Formula, System, Functional, Remark, Result
amorphous Ga-Zn-O with Ga:Zn = 1:2, "O atom (neighbours Ga at 1.86 Å (which has 4 O), Ga at 1.87 Å (4 O), Zn at 1.96 Å (4 O)), melt-quench model no. 5, without defects, 1 eV smearing, energy calibration from the experimental ZnO peak position", LAK with a full core hole on r2SCAN geometries, such values missed their lab check; a learned potential made the glass, oxygen K-edge XAS onset (0.25 Mb cross-section threshold) 532.42 eV; absorption-weighted mean photon energy ⟨E⟩ at the O K edge from 528 to 548 eV 538.71 eV; O K-edge XANES peak energy (peak 1 of 2) 534.0 eV; energy of the 2nd of 2 peaks in the O K-edge XANES 538.4 eV
amorphous InGaZnO4 of low density (5.53 g/cm³), "mean spectrum of 8 random O atoms, defect-free, quenched sample 5, 1 eV broadening, energy scale calibrated to ZnO's measured peak", r2SCAN with half a core hole, such values missed their lab check; a learned potential made the glass, oxygen K-edge XAS onset (0.25 Mb cross-section threshold) 532.13 eV; absorption-weighted mean photon energy ⟨E⟩ at the O K edge from 528 to 548 eV 538.98 eV; O K-edge XANES peak energy (peak 1 of 2) 534.8 eV; energy of the 2nd of 2 peaks in the O K-edge XANES 536.8 eV
amorphous In-Ga-O with In:Ga = 1:2, "O atom (neighbours Ga at 1.87 Å (which has 4 O), In at 2.08 Å (5 O), In at 2.11 Å (5 O)), melt-quench model no. 8, without defects, 1 eV smearing, energy calibration from the experimental ZnO peak position", r2SCAN with a full core hole, such values missed their lab check; a learned potential made the glass, "oxygen K-edge XAS onset (0.25 Mb cross-section threshold) 532.02 eV; absorption-weighted mean photon energy ⟨E⟩ at the O K edge from 528 to 548 eV 538.40 eV; O K-edge XANES peak energy (peak 1 of 4) 533.3 eV; energy of the 2nd of 4 peaks in the O K-edge XANES 534.5 eV; O K-edge XANES peak position (peak 3 of 4) 537.8 eV; E_peak (O K-edge XAS, peak 4 of 4) 544.0 eV"
amorphous Ga-Zn-O with Ga:Zn = 1:5, "O atom (neighbours Zn at 2.00 Å (which has 4 O), Zn at 2.01 Å (4 O), Zn at 2.05 Å (4 O), Zn at 2.06 Å (4 O); 2.86 Å from the defect) at an O vacancy (charge +2; the missing O was bonded to 1 Ga and 3 Zn; nearest metals Zn at 2.2 Å, Zn at 2.4 Å, Zn at 2.8 Å, Ga at 2.9 Å and Ga at 3.1 Å), spectrum broadened by 1 eV, photon energies calibrated using the experimental ZnO peak", r2SCAN with a full core hole, such values missed their lab check; a learned potential made the glass; includes a lasting rearrangement of the glass, oxygen K-edge XAS onset (0.25 Mb cross-section threshold) 531.57 eV; absorption-weighted mean photon energy ⟨E⟩ at the O K edge from 528 to 548 eV 538.35 eV; O K-edge XANES peak energy (peak 1 of 3) 532.6 eV; energy of the 2nd of 3 peaks in the O K-edge XANES 535.3 eV; O K-edge XANES peak position (peak 3 of 3) 541.9 eV